## tetragonal Ni2FeW (space group I-4m2)
r2SCAN results
W magnetic moment: -0.48 Bohr magnetons
Fe magnetic moment: 1.98 Bohr magnetons

## rhombohedral Sn2EuBr6 (space group R-3m)
r2SCAN+rVV10 results
Eu magnetic moment: 6.87 Bohr magnetons

## tetragonal PtNi5 (space group P4/mmm)
r2SCAN results
Pt magnetic moment: 0.28 Bohr magnetons

## Cu2FeV3(PO4)6 (space group P1)
r2SCAN+U results
Fe magnetic moment: 4.02 Bohr magnetons

## Sr2GdTaO6 (space group P21/c)
r2SCAN results
Gd magnetic moment: 6.84 Bohr magnetons

## tetragonal Zn5CuTi2 (space group I4/mmm)
r2SCAN results
Ti magnetic moment: 0.79 Bohr magnetons

## hexagonal IrNi5 (space group P-62m)
r2SCAN results
Ir magnetic moment: 0.83 Bohr magnetons

## triclinic VPt2S6 (space group P-1)
r2SCAN+rVV10 results
V magnetic moment: 1.03 Bohr magnetons

## monoclinic CoLa3Ca (space group C2/m)
r2SCAN results
Ca magnetic moment: 0.07 Bohr magnetons
Co magnetic moment: 0.04 Bohr magnetons

## triclinic NpCeNa2Br8 (space group P-1)
r2SCAN+U results
Ce magnetic moment: 1.01 Bohr magnetons
Np magnetic moment: 3.76 Bohr magnetons

## K2FeNp3O12 (space group C2/m)
r2SCAN results
Fe magnetic moment: 3.84 Bohr magnetons

## monoclinic CrCeP2N6 (space group C2/c)
r2SCAN results
Ce magnetic moment: 0.18 Bohr magnetons
Cr magnetic moment: 1.92 Bohr magnetons

## CsMnRhAs2 (space group I-4m2)
r2SCAN results
Cs magnetic moment: -0.03 Bohr magnetons
Mn magnetic moment: 3.11 Bohr magnetons
Rh magnetic moment: -0.49 Bohr magnetons
As magnetic moment: -0.18 Bohr magnetons

## Li2Cr(PO4)2 (space group Cc)
r2SCAN+U results
Cr magnetic moment: 1.76 Bohr magnetons

## tetragonal Ga2Cu4MnTi (space group P4/mmm)
r2SCAN results
Ti magnetic moment: 0.11 Bohr magnetons
Mn magnetic moment: 3.85 Bohr magnetons

## rhombohedral barium hexafluororhodate(IV) (space group R-3m)
r2SCAN results
Rh magnetic moment: 0.58 Bohr magnetons